r2SCAN+rVV10 run on a free-standing (111) film of 5 cation layers cut from non-polar orthorhombic (Pbcn) Hf0.5Zr0.5O2, indexed on a 4.9 × 5.7 × 5.2 Å cell, Hf and Zr in alternate planes, with 4 H2O taken up on each face per 48 Å² cell (remark: not checked against measurements) finished: surface stress f along the 7.18 Å cell axis (f > 0 for tension) = 0.28 N/m, surface stress τ transverse to the 7.18 Å unit-cell edge (τ > 0 tensile) = 0.22 N/m, abs. shear surface stress (along the 7.18 Å cell axis) = 0.02 N/m
r2SCAN+rVV10 run on freestanding (111)-oriented cubic Fm-3m ZrO2 thin film with a thickness of 3 cation layers, uncovered surfaces, symmetry kept fixed (remark: not checked against measurements; keeps its phase only while its symmetry is held) finished: surface stress f along the 7.18 Å cell axis (f > 0 for tension) = 5.65 N/m, surface stress τ transverse to the 7.18 Å unit-cell edge (τ > 0 tensile) = 5.64 N/m, abs. shear surface stress (along the 7.18 Å cell axis) = 0.01 N/m